First-principles data

| compound | symmetry | system | theory | remark | result |
|---|---|---|---|---|---|
| V_O near the HfO2/GaN(0001) interface | - | 1.5 Å into the amorphous HfO2 from interface 2, the N face, (000-1), of GaN against HfO2, at a site bonded to 3 Hf | TASK | one site in one model; the defect moves or rebonds away from this site; the same calculation in HSE06 missed its lab check | U_eff = E(q+1) + E(q−1) − 2E(q) at q = 0 1.68 eV; U_eff = E(q+1) + E(q−1) − 2E(q) at q = -1 0.16 eV |
| aluminium nitride (AlN) | - | Y_Al–V_N complex, charge +3, atom: Al with 4 N at 1.83 to 2.10 Å and 3 Al at 2.60 Å, 2.7 Å from the defect | PBEsol ΔSCF on r2SCAN geometries | such values missed their lab check, which had only other elements | Al 2p core-level binding energy shift from the defect-free crystal 1.67 eV |
| strontium- and germanium-codoped wurtzite AlN, with 12.5% and 12.5% of cation sites occupied, respectively | - | stress-free, one quasi-random Al36Sr6Ge6N48 cell | r2SCAN+rVV10 | - | mean N charge state from Bader partitioning, positive for electron loss -2.29 e |
| dehydrated a-SiO2 (strained, exposed Si sites, 1.4 free OH nm⁻²) | - | surface O atom (bonded to 2 Si, and to Zr of the adsorbate; 0.6 Å below the adsorbate-free surface's top heavy atom) beside intact adsorbed ZrCp(NMe2)3, coverage 0.69 per nm² | r2SCAN ΔSCF on r2SCAN+rVV10 geometries | its lab check passed, but had no case like this; one small patch, and a learned potential made the glass; the surface is metastable, as it has a lower form; partly dissociated, with a bond stretched by over 18%; at best metastable, as a reacted form is lower | O 1s binding energy (referenced to the vacuum level of the adsorbate-free surface, calibrated to one measured line) 537.07 eV; O 1s relative binding energy (substrate line set to zero) -1.10 eV; O 1s initial-state shift vs. the substrate line -0.11 eV; screening component of the substrate-referenced oxygen 1s binding-energy shift -0.99 eV |
| interstitially incorporated V in amorphous W36Si14N50 | - | relaxed from the largest voids, mean over sites | DFT-r2SCAN | this method missed its lab check; a learned potential made the glass; the glass settled further at some sites; single hops understate the barrier to diffusion | lowest single-hop migration barrier 1.28 eV; solution energy at the transition state of the lowest-barrier hop (bulk V reference) 0.29 eV |
| CO adsorbed on fluorinated MgO(111), with 13.1 bridging F per nm² | - | coverage 1.09 per nm², intact | r2SCAN+rVV10 | - | smallest interatomic distance between non-bonded adsorbate C and surface Mg atoms 3.79 angstrom; largest change in C-O bond length on adsorption 0.000 angstrom |
| gallium zinc oxide (amorphous, 5 Ga per 1 Zn) | - | O atom (of a hydroxyl; neighbours Ga at 1.86 Å (which has 4 O), Ga at 2.04 Å (5 O); H at 1.007 Å; 1.01 Å from the defect) at interstitial H (charge +1; as a hydroxyl; nearest metals Ga at 2.3 Å, Ga at 2.5 Å, Zn at 2.6 Å, Ga at 2.6 Å and Zn at 3.1 Å) | LAK on r2SCAN geometries | such values missed their lab check; a learned potential made the glass | nuclear quadrupole coupling constant C_Q of ¹⁷O 5.24 MHz; EFG asymmetry parameter η 0.61 |
| substitutional Ta on the Al sublattice at the Σ5 (310)/[001] STGB in θ-CuAl2 | - | substituting on the most open Al site, one solute atom per 0.91 nm² | DFT-r2SCAN | not checked against measurements | ΔE_seg from a substitutional site in bulk CuAl2 (negative = attractive) -0.40 eV |
| carbon (C) | No. 227 | interstitial C at the perfect 60° dislocation, Burgers vector 1/2⟨110⟩, line along ⟨110⟩, glide plane (111), core structure: glide set, with a 5/7 ring and its core atoms paired along the line, one defect per 10.1 Å of line | HSE06 on r2SCAN geometries | the same calculation in r2SCAN missed its lab check in Si | segregation energy to the dislocation for charge state 0, sign chosen so that positive means attraction 8.14 eV; segregation energy to the dislocation for charge state +1, sign chosen so that positive means attraction 7.89 eV; segregation energy to the dislocation for charge state -1, sign chosen so that positive means attraction 9.29 eV |
| the reaction ZrCpCl3* + Al* → ZrCpCl2* + AlCl* on Al-terminated D023-ZrAl3(110) | - | - | r2SCAN+rVV10//rev-vdW-DF2 | the same calculation in rev-vdW-DF2 missed its lab check | activation barrier with respect to the separately adsorbed reactants 0.67 eV |
| reaction Hf(NH3)(Cp)* → Hf(NH3)* + (Cp)* on Hf/N-terminated HfN(100) | - | - | optB88-vdW//rev-vdW-DF2 | the same calculation in rev-vdW-DF2 missed its lab check; only an estimate, as no saddle converged | intrinsic activation energy of the surface step, from the adsorbed reactant 1.75 eV |
| interstitial hydrogen near the GeO2/Ge(001) heterointerface | - | 0.3 Å into the amorphous GeO2 from interface 2, bonded to 1 O at charge +1, bonded to 1 O at charge -1 | DFT-HSE06 | one site in one model; one charge is only metastable; the H stays a proton, with its electrons on the stack's own atoms; this method missed its lab check; includes rebonding | ε_vert(0→+1) − EV(Ge) -0.06 eV; ionic relaxation energy in charge state +1 after a vertical transition from charge state 0 0.92 eV; ΔQ (+1/0) 8.9 amu^½ Å |